| formula | symmetry | theory | remark | energy of mixing from HfTiO4 and ZrTiO4 in the C2 structure [meV/atom] |
|---|---|---|---|---|
| HfZrTi$_{2}$O$_{8}$ | C2 | SCAN | doubtful: it includes the strain energy of another functional's geometry | 0.840 |